DFT (PBEsol) gives Zn$_3$Ga$_2$Sn$_3$N$_8$ [P-4, No. 81] a Hill shear modulus of 72.31 GPa, a VRH Young's modulus of 187.8 GPa, an elastic constant C$_{11}$ of 209.8 GPa, an elastic constant C$_{12}$ of 130.0 GPa and an elastic constant C$_{13}$ of 127.9 GPa.

PET-OMat-S (machine-learned potential) predicts that NbRuNiAl [I-4m2, No. 119] has a Hill shear modulus of 58.85 GPa, a VRH Young's modulus of 160.5 GPa, an elastic constant C$_{11}$ of 235.8 GPa, an elastic constant C$_{12}$ of 163.8 GPa, an elastic constant C$_{13}$ of 180.6 GPa and an elastic constant C$_{33}$ of 243.1 GPa.

SevenNet-l3i5 (machine-learned potential) predicts that AgAu5In4Sb4 [P-1] has a Hill shear modulus of 9.46 GPa, a VRH Young's modulus of 26.89 GPa, a maximum phonon frequency at Γ (simulation cell) of 139.1 cm-1, a ν$_H$ of 0.421, a v$_L$ (polycrystal) of 2.677 km s⁻¹ and a polycrystalline transverse sound velocity of 0.987 km s⁻¹.

PET-MAD-S 1.6 (machine-learned potential) predicts that ordered Hf$_2$Sb$_{0.5}$As$_{0.5}$ [Cmcm, No. 63] has a Hill shear modulus of 41.71 GPa, a VRH Young's modulus of 112.4 GPa, a maximum phonon frequency at Γ (simulation cell) of 219.1 cm-1, a mixing energy relative to Hf$_2$As and Hf$_2$Sb in the I4/mmm structure of 30.61 meV/atom, a ν$_H$ of 0.347 and a v$_L$ (polycrystal) of 3.798 km s⁻¹.

PET-MAD-S 1.6 (machine-learned potential) gives Cu$_3$AgHg$_2$Sn$_2$Te$_8$ [C2, No. 5] a Hill shear modulus of 16.34 GPa, a VRH Young's modulus of 43.78 GPa, a maximum phonon frequency at Γ (simulation cell) of 182.4 cm-1, a mixing energy relative to Cu$_2$HgSnTe$_4$ and Ag$_2$HgSnTe$_4$ in the I-42m structure of 1.698 meV/atom, a ν$_H$ of 0.340 and a v$_L$ (polycrystal) of 3.222 km s⁻¹.

PET-MAD-S 1.6 (machine-learned potential) predicts that ordered CdSn$_{0.5}$Ge$_{0.5}$P$_2$ [I-4, No. 82] has a Hill shear modulus of 30.91 GPa, a VRH Young's modulus of 80.16 GPa, an elastic constant C$_{11}$ of 94.53 GPa, an elastic constant C$_{12}$ of 52.60 GPa, an elastic constant C$_{13}$ of 53.02 GPa and an elastic constant C$_{33}$ of 86.16 GPa.

PET-OMat-S (machine-learned potential) gives Zr10MoW [P-1] a Hill shear modulus of 23.23 GPa, a VRH Young's modulus of 63.86 GPa, a maximum phonon frequency at Γ (simulation cell) of 180.1 cm-1, a mixing energy relative to Zr$_5$Mo and Zr$_5$W in the C2/m structure of 0.291 meV/atom, a ν$_H$ of 0.374 and a v$_L$ (polycrystal) of 3.918 km s⁻¹.

hybrid DFT (HSE06) predicts that RbAg3Te2 [C2/m] has a Hill shear modulus of 5.54 GPa, a VRH Young's modulus of 13.89 GPa, a ν$_H$ of 0.254, a v$_L$ (polycrystal) of 1.874 km s⁻¹, a polycrystalline transverse sound velocity of 1.076 km s⁻¹ and a Debye characteristic temperature from elastic data of 105.4 K.

MACE-MPA-0 (machine-learned potential) gives Ba$_2$Rh$_2$Zn [R-3m, No. 166] a Hill shear modulus of 10.65 GPa, a VRH Young's modulus of 27.65 GPa, an elastic constant C$_{11}$ of 86.12 GPa, an elastic constant C$_{12}$ of 31.98 GPa, an elastic constant C$_{13}$ of -0.72 GPa and an elastic constant C$_{33}$ of 24.61 GPa.

PET-MAD-S 1.6 (machine-learned potential) gives Li2Al2Se3S [C2] a Hill shear modulus of 21.00 GPa, a VRH Young's modulus of 53.74 GPa, a maximum phonon frequency at Γ (simulation cell) of 414.8 cm-1, a mixing energy relative to LiAlS$_2$ and LiAlSe$_2$ in the I-42d structure of 2.959 meV/atom, a ν$_H$ of 0.280 and a v$_L$ (polycrystal) of 4.684 km s⁻¹.

DFT (PBEsol) predicts that CaSn$_2$Te$_3$ [Immm, No. 71] has a Hill shear modulus of 25.51 GPa, a VRH Young's modulus of 64.30 GPa, a ν$_H$ of 0.260, a v$_L$ (polycrystal) of 3.680 km s⁻¹ and a polycrystalline transverse sound velocity of 2.095 km s⁻¹.

SevenNet-l3i5 (machine-learned potential) predicts that CdZn$_5$Se$_4$TeS [P3, No. 143] has a Hill shear modulus of 19.33 GPa, a VRH Young's modulus of 51.83 GPa, a maximum phonon frequency at Γ (simulation cell) of 262.6 cm-1, a mixing energy relative to CdZn$_5$Se$_4$Te$_2$ and CdZn$_5$Se$_4$S$_2$ in the P31m structure of 0.593 meV/atom, a ν$_H$ of 0.340 and a v$_L$ (polycrystal) of 3.969 km s⁻¹.